First-principles data

rearranged OH-bearing amorphous SiO$_2$ surface at an adsorbed HCl coverage of 1.4 nm⁻², removal of one surface atom as H2O(g), periodic surface cell, 1.45 nm² in area by RPBE//r2SCAN+rVV10 (remark: not checked against measurements; a rebuilt layer, which a real surface needn't reach; an upper bound; one patch of a glass that a learned potential made) => ΔE$_{removal}$ at the most favorable site found, with any ligands drawn from the surface 0.33 eV
reaction TiI4* + Si* → TiI3* + SiI* on Si-terminated C54-TiSi2(111) precovered with 8.8 Si per nm², slab area 1.36 × 10⁻¹⁴ cm² per cell by optB88-vdW//rev-vdW-DF2 (remark: the same calculation in rev-vdW-DF2 missed its lab check on clean surfaces' barriers) => transition-state energy relative to the separately adsorbed reactants 0.39 eV, TS energy shift, covered minus clean surface, gas-referenced 0.98 eV
complexation of aqueous [MoO$_2$(H$_3$SiO$_4$)(OH)(H$_2$O)$_2$] by H$_4$SiO$_4$ to form [MoO$_2$(H$_3$SiO$_4$)$_2$(H$_2$O)$_2$] with loss of H$_2$O, ligand, in any protonation state: silicate by ωB97M-V/SMD//B3LYP-D4 with 12 explicit outer waters (remark: not checked against measurements, and ωB97M-V/SMD's mean absolute error on binding constants is 1.8 log units) => log K$_{eq}$ at 25 °C -0.3, standard molar Gibbs energy of reaction at 25 °C 1.6 kJ/mol
amorphous gallium zinc oxide (Ga:Zn = 1:2 in atomic ratio) with interstitial hydrogen, 156-atom cell, configuration 5 by DD-PBE0 + transition-state theory with r2SCAN prefactors (remark: a learned potential made the glass; the activation energy is too high, to judge by measurements) => log₁₀ D$_{eff}$ (cm² s⁻¹) at 100 °C, accounting for trapping in charge state -1, with the Fermi level at the conduction-band minimum -32.4, log₁₀ D$_{eff}$ (cm² s⁻¹) at 200 °C, accounting for trapping in charge state -1, with the Fermi level at the conduction-band minimum -25.9, log₁₀ D$_{eff}$ (cm² s⁻¹) at 300 °C, accounting for trapping in charge state -1, with the Fermi level at the conduction-band minimum -21.7, log₁₀ D$_{eff}$ (cm² s⁻¹) at 400 °C, accounting for trapping in charge state -1, with the Fermi level at the conduction-band minimum -18.7
the gas-phase ion-pair formation e⁻ + MoOFCl → MoOCl⁺ + F⁻ + e⁻ by ωB97M-V//ωB97X-D3(BJ) (remark: not checked against measurements) => thermochemical threshold at 0 K 10.57 eV
interstitial molecular N$_2$ in low-density amorphous InGaZnO$_4$ (ρ = 4.75 g/cm³), at a void-edge site hosting molecular N$_2$ at q = 0, neither N coordinated to a metal, E$_F$ = E$_C$, N$_2$ gas reference by DD-PBE0 (remark: a learned potential made the glass; not checked against measurements; without dispersion; one site in one model) => energy of formation for charge state 0 -0.11 eV
amorphous multicomponent oxide with In, Ga and Zn cations in a mole ratio of 5:1:6, Zn atom (bonded to 4 O; 3.62 Å from the defect) at an O vacancy (charge 0; the missing O was bonded to 2 In, 1 Ga and 1 Zn; nearest metals Ga at 1.6 Å, In at 1.8 Å, Zn at 2.3 Å, In at 2.7 Å and In at 3.5 Å) by r²SCAN (remark: not checked against measurements; a learned potential made the glass; with the core hole its sign may differ) => Zn 1s binding energy shift in the initial-state approximation, relative to the Zn mean in the pristine film 0.16 eV, Zn 1s binding energy shift in the initial-state approximation, relative to the same atom without the defect -0.11 eV
gaseous ruthenium tetroxide (RuO4), Ru atom (bonded to 4 O), free molecule by r2SCAN+rVV10 => d(Ru–O) 1.68 angstrom